Computed values

| Crystal | Case | Theory | Remark | Δφ_bn (positive if EWF rises) [eV] |
|---|---|---|---|---|
| F_i in a supercell of m-HfO2(010) between TiN(001) electrode slabs with an added 7.5 O per nm² | N = 9.4×10¹³ cm⁻², 0.6 Å from the electrode's outermost plane at interface 1 | hybrid DFT (HSE06) | one site in one model; includes a wider rearrangement of the stack; only its sign was checked against measurements | 0.20 |
| interstitial boron in a monoclinic HfO2(001) stack between Ti3AlC(001) electrodes | at interface 1, within the outer electrode plane, coverage 7.5×10¹³ cm⁻² | LAK | one site in one model; only its sign was checked against measurements | 0.09 |
| Y substituting for Hf in amorphous HfO2 sandwiched between Ru(0001) electrodes | mixed O/Ru site (5 O, 3 Ru), 2.7 Å from the electrode's outermost plane at interface 1, 10.5×10¹³ cm⁻² | hybrid DFT (HSE06) | one site in one model; run without spin; only its sign was checked against measurements | 0.28 |
| Al_Hf substitutional defect in the TaN(001)/m-HfO2(001)/TaN(001) heterostructure | 3.2 Å from the electrode's outer plane at interface 1, in the monoclinic HfO2, at a site bonded to 1 N + 6 O, 7.5×10¹³ per cm² | DFT (r2SCAN) | one site in one model; the defect moves or rebonds away from this site; includes another atom's leaving its site; includes a wider rearrangement of the stack; only its sign was checked against measurements | 0.10 |
| La substituting for Al in amorphous Al2O3 sandwiched between Mo(110) electrodes | 2.7 Å from the electrode's outer plane at interface 1, at a site bonded to 4 O, 8.9×10¹³ per cm² | LAK | one site in one model; includes a wider rearrangement of the stack; only its sign was checked against measurements | 0.14 |
| La on Zr's site in a stack of orthorhombic Hf0.5Zr0.5O2 between W(001) electrodes with 6.0 more O per nm² | 2.7 Å from the electrode's outer plane at interface 1, at a site bonded to 7 O, 7.5×10¹³ per cm² | hybrid DFT (HSE06) | one site in one model; includes a wider rearrangement of the stack; another form of the defect shifts it differently; only its sign was checked against measurements | -0.19 |